Computed values

ReB2-type OsB2 / mBEEF / N(E) within ~0.2 eV of E_F 0.352 states/eV per atom
YScIn2N4 in I4/mmm / DFT-r2SCAN / softest optical mode frequency at q = 0 (negative if unstable) 99.57 cm-1